DFT-r2SCAN gives a neutral nickel vacancy (4-fold site) in Ge₂IrNi₃ (Pmc2₁) (cell size N_atoms = 24) a D(E) averaged from about 0.4 eV below to about 0.4 eV above EF of 0.415 states/eV per atom.
DFT-HSE06 predicts that substitutional bismuth on the rhodium site in BaO₅RhSr₂ (Immm) (1 out of 4) has a D(E) averaged from about 0.4 eV below to about 0.4 eV above EF of 0.074 states/eV per atom, a spin polarisation in the vicinity of the Fermi level of -94.18 %, a M_tot per cell of 2 μB and a maximum local spin moment of 0.432 μB.
DFT-PBEsol predicts that CSSc₂ (P6₃/mmc) has a D(E) averaged from about 0.4 eV below to about 0.4 eV above EF of 0.103 states/eV per atom.
DFT-HSE06 predicts that a neutral Al vacancy (site 4 of 5) in MoRuCoAl9 (P1) (36-atom cell) has a D(E) averaged from about 0.4 eV below to about 0.4 eV above EF of 0.156 states/eV per atom, a spin polarisation in the vicinity of the Fermi level of -3.88 %, a M_tot per cell of 5.29 μB and a maximum local spin moment of 1.736 μB.
DFT-PBEsol gives substitutional antimony on the bismuth site (8-fold site) in Bi₂CaCu (P4/nmm) (1 out of 16) (remark: doubtful) a D(E) averaged from about 0.4 eV below to about 0.4 eV above EF of 0.447 states/eV per atom.
DFT-HSE06 gives a neutral Cu interstitial in Sc5Cu2 (C2/c) (28-atom cell) a D(E) averaged from about 0.4 eV below to about 0.4 eV above EF of 0.618 states/eV per atom.
DFT-HSE06 gives Sc substituting for Hf (site 4 of 4) in Hf7TiC8 (C2/m) (1 in 14) a D(E) averaged from about 0.4 eV below to about 0.4 eV above EF of 0.124 states/eV per atom.
DFT-r2SCAN gives AgIn₃Ir₂Y₃ (P31m) a D(E) averaged from about 0.4 eV below to about 0.4 eV above EF of 0.577 states/eV per atom.